CaPb2SnTe4 (space group P2/m) by optPBE-vdW (remark: doubtful) → hole mass (harmonic mean over directions) 0.109 m_e